First-principles data

crystal  symmetry  system  theory  remark  result
Rh$_{2}$Co$_{5}$  R$\bar{3}$m, No. 166  -  r2SCAN  -  mean atomic volume 12 Å3/atom
Cd$_{3}$Hg$_{4}$STe$_{6}$  P1, No. 1  $\mathrm{In_{Hg}}$ (site 2 of 4), 1/8 substitution  PBEsol  -  substitution energy 0.1 eV
BaSrCuGe  -  (11$\bar{2}$0) slab, roughly 9 angstroms thick, using the ordered phase's crystallographic axes, outermost barium atoms replaced by lanthanum  HSE06  doubtful  work function φ 2.9 eV
MgLaRh4  F-43m  neutral Mg vacancy, 24-atom cell, from the pure elements  MACE-MPA-0 (machine-learned potential)  -  formation energy 1.8 eV
Mg$_{3}$ZnIn$_{2}$  P4/mmm, No. 123  $\mathrm{Mg_{In}}$ (q = 0), periodic cell with 24 atoms  LDA (VWN)  -  DOS near E$_{F}$ (about ±0.4 eV) 0.394 states/eV per atom
MgCd$_{2}$HgTe$_{4}$(11$\bar{2}$0) surface  R3m, No. 160  9.2 Å thick film  HSE06  -  mean nearest-neighbor separation 2.770 Å; film thickness measured between the outermost atomic centers 7.490 Å; shortest nearest-neighbor distance 2.741 Å
MnCo$_{3}$Al$_{4}$(110) surface  P4/mmm, No. 123  8.0 Å thick film  r2SCAN  -  net magnetization 0.5 μ_B/atom
MnS2  -  neutral Mn vacancy in a sheet, 36-atom cell  PBEsol  -  total spin moment m$_{s}$ of the cell 29.03 μB; maximum atom-resolved spin moment 2.756 μB
W5Mo7  C2/m  (100) surface, 13.3 Å film  r2SCAN  -  mean nearest-neighbor separation 2.681 Å; film thickness measured between the outermost atomic centers 11.01 Å; shortest nearest-neighbor distance 2.650 Å
matlockite-type PbFI  -  nanosheet, 2 layers thick  r²SCAN+rVV10  -  cleavage energy E$_{cl}$ 0.3 J m-2
D022 VPt3  I4/mmm  As substituting for Pt (site 2 of 2), 1 in 24  SevenNet-0 (machine-learned potential)  -  substitution energy 0.8 eV
MnGa2O4  I-4  neutral Mn vacancy, 35-atom cell  r²SCAN+rVV10  -  total spin moment m$_{s}$ of the cell 18 μB; maximum atom-resolved spin moment 4.177 μB
SrCaAg(001) surface  C2/m, No. 12  14.5 Å thick film  PET-OMat-S (machine-learned potential)  -  specific surface energy 0.4 J m-2
Ru$_{2}$CoPtAl$_{4}$  Cmmm, No. 65  $\mathrm{Va_{Co}}$ (q = 0), 32-atom host supercell, chemical potentials taken from the elemental phases  BEEF-vdW  doubtful: it includes the strain energy of another functional's geometry  formation energy 1.3 eV
Ta$_{5}$Ru  -  (010) slab, approximately 14 Å thick, {110} in cubic notation, with niobium replacing the outermost tantalum  AM05  -  DOS near E$_{F}$ (about ±0.2 eV) 0.875 states/eV per atom
B2 RuSi  -  -  PBEsol+SOC  -  DOS near E$_{F}$ (about ±0.4 eV) 0.151 states/eV per atom